AlSc [Pm$\bar{3}$m, #221], germanium diffusion by exchange with a vacancy, substitutional on the Al site, paired with V_Al by RPBE on r2SCAN geometries (remark: not checked against measurements) → solute-vacancy binding energy (positive if they attract) 0.27 eV